Computed values

With DFT (PBEsol), we obtain for a (11-20)-oriented MoRu surface (P-6m2, #187) (slab thickness = 6.8 Å) a work function φ of 4.23 eV.

With DFT (PBEsol), we obtain for a neutral Ga-on-Te antisite in a sheet of Ga4TeSeS2 (32-atom cell) (remark: doubtful) a work function φ of 5.21 eV.

With DFT (PBEsol), we obtain for a neutral Sb-on-S antisite in a sheet of GeSb2STe3 (28-atom cell) (remark: doubtful) a work function φ of 4.58 eV.

With DFT (PBEsol), we obtain for a (010)-oriented β-ZrSi surface (Cmcm, #63) (slab thickness = 19.8 Å) a work function φ of 3.24 eV.

Calculations on a Nb-for-Zr substitution in a sheet of ordered Zr0.5Ti0.5Te2 (16.7% Nb substitution) with DFT (PBE) yield a work function φ of 4.68 eV.

With DFT (PBE), we obtain for a (110)-oriented In3AsP2 surface (P4mm, #99) (slab thickness = 11.3 Å) a work function φ of 4.24 eV.

Calculations on neutral antisite Se on the Sb sublattice (next to 3 Se) in a sheet of BiSb3Se3Te3 (cell size N_atoms = 20) with DFT (PBE) (remark: doubtful) yield a work function φ of 5.22 eV.

With DFT (PBE), we obtain for the (110) surface of Fe3Co2Ni (P4/mmm) (4.1 Å film) a work function φ of 4.73 eV.

Calculations on a nanosheet of NbSSe (R3m, #160) (4 layers thick) with optB88-vdW (remark: doubtful) yield a work function φ of 5.90 eV.

With DFT (PBEsol), we obtain for a (10-10)-oriented film of Ta2C (thickness of about 8 Å, with substitution of the outermost Ta by W) a work function φ of 4.12 eV.

Calculations on a (11-20)-oriented TaNbN surface (P3m1, #156) (slab thickness = 7.7 Å) with PW91 yield a work function φ of 3.12 eV.

Calculations on a (001)-oriented film of TiSi2 (thickness ≈ 8 Å) with DFT (PBE) yield a work function φ of 3.79 eV.